DFT results

near-interfacial O_i defect in an a-SiO2/a-InGaZnO4 stack, on the a-SiO2 side, 1.6 Å from interface 2, bonds: 2 O at charge +2, 2 Si at charge -2 / TASK (remark: one site in one model; the defect moves or rebonds away from this site; not converged with the cell's size; the same calculation in HSE06 missed its lab check) / Et − Ev (0/-2), a-InGaZnO4: 1.04 eV